Computed values

## monoclinic KLaTi$_2$O$_6$ (potassium lanthanum titanium oxide) (C2/m), -1% uniaxial strain along [010]
CAM-B3LYP+SOC results
computed E$_g$ (direct): 8.216 eV

## PbCl4 (C2/c)
rVV10 results
computed E$_g$ (direct): 1.238 eV

## orthorhombic RhGaS (rhodium gallium sulfide) (Pmn2$_1$), +2% uniaxial strain along [010]
HISS results
computed E$_g$ (direct): 1.175 eV
elastic strain energy: 4.148 meV per atom
stress along the uniaxial loading direction (positive for tension): 4.208 GPa

## ScIn2AlN4 (Cmmm), -2% uniaxial strain along [001]
HSE06 results
computed E$_g$ (direct): 2.341 eV

## orthorhombic AlBN$_2$ (Pmn2$_1$), +3% biaxial strain in the (100) plane, other dimensions held
GLLB-SC results
computed E$_g$ (direct): 6.907 eV

## MoN2 (P-6m2)
M11 results
computed E$_g$ (direct): 5.923 eV

## monoclinic As$_2$CRb$_2$ (C2/m)
HSE06 results
computed E$_g$ (direct): 2.167 eV

## monoclinic In$_2$Hf$_2$O$_7$ (indium hafnium oxide) (C2/m), on the lattice of Sc2Hf2O7
DSH results
computed E$_g$ (direct): 5.810 eV

## HfZr2SnO8 (P-42m)
HSE06 results
computed E$_g$ (direct): 5.627 eV

## rhombohedral Al$_3$As$_4$BiIn$_2$ (R3m)
PBE0 results
computed E$_g$ (direct): 0.991 eV

## β-BeO
WC results
computed E$_g$ (direct): 7.108 eV
experiment: BeO (P63mc): band gap = 10.6 eV

## tetragonal ordered Ga$_{0.25}$Al$_{0.75}$Sb (P$\bar{4}$m2)
evGW0@PBEsol results
computed E$_g$ (direct): 1.592 eV